DFT results

At the DFT (r2SCAN) level, MgPtAl4 (Cmcm, no. 63) shows a Bader volume averaged over Mg sites of 6.7 Å³, a Bader volume averaged over Pt sites of 38.0 Å³ and a Bader volume averaged over Al sites of 15.2 Å³. According to DFT (r2SCAN), Y2ScPt9 (P4/mmm, no. 123) has a Bader volume averaged over Y sites of 12.1 Å³, a Bader volume averaged over Sc sites of 9.2 Å³ and a Bader volume averaged over Pt sites of 18.6 Å³. At the DFT (r2SCAN) level, CoNi (P-6m2, no. 187) shows a Bader volume averaged over Co sites of 10.5 Å³ and a Bader volume averaged over Ni sites of 10.7 Å³. At the DFT (r2SCAN) level, MnIrSi (P-62m, no. 189) shows a Bader volume averaged over Mn sites of 10.6 Å³, a Bader volume averaged over Ir sites of 20.5 Å³ and a Bader volume averaged over Si sites of 11.0 Å³. At the DFT (r2SCAN) level, Zr3Ru4Zn (P4/mmm, no. 123) shows a Bader volume averaged over Zr sites of 12.8 Å³, a Bader volume averaged over Ru sites of 20.1 Å³ and a Bader volume averaged over Zn sites of 12.0 Å³. According to DFT (r2SCAN), DyCo3B2 (P6/mmm, no. 191) has a Bader volume averaged over Dy sites of 13.9 Å³, a Bader volume averaged over Co sites of 11.1 Å³ and a Bader volume averaged over B sites of 8.4 Å³. At the DFT (r2SCAN) level, SrAcON (P4/mmm, no. 123) shows a Bader volume averaged over Sr sites of 17.7 Å³, a Bader volume averaged over Ac sites of 23.2 Å³, a Bader volume averaged over O sites of 17.6 Å³ and a Bader volume averaged over N sites of 19.0 Å³. According to r2SCAN+rVV10, In3PaSn2Te6 (C2/m, no. 12) has a Bader volume averaged over In sites of 29.1 Å³, a Bader volume averaged over Pa sites of 22.9 Å³, a Bader volume averaged over Sn sites of 26.1 Å³ and a Bader volume averaged over Te sites of 40.1 Å³. At the DFT (r2SCAN) level, BaAuIn (P-6m2, no. 187) shows a Bader volume averaged over Ba sites of 28.5 Å³, a Bader volume averaged over Au sites of 34.5 Å³ and a Bader volume averaged over In sites of 30.7 Å³. At the DFT (r2SCAN) level, Ta2RhGa3 (P6_3/mmc, no. 194) shows a Bader volume averaged over Ta sites of 16.3 Å³, a Bader volume averaged over Rh sites of 17.8 Å³ and a Bader volume averaged over Ga sites of 13.3 Å³. At the DFT (r2SCAN) level, HfCuGa (P6_3mc, no. 186) shows a Bader volume averaged over Hf sites of 14.5 Å³, a Bader volume averaged over Cu sites of 16.0 Å³ and a Bader volume averaged over Ga sites of 17.8 Å³. At the DFT (r2SCAN) level, La3Ni2Rh2Si4 (Immm, no. 71) shows a Bader volume averaged over La sites of 20.8 Å³, a Bader volume averaged over Ni sites of 14.6 Å³, a Bader volume averaged over Rh sites of 23.2 Å³ and a Bader volume averaged over Si sites of 17.9 Å³.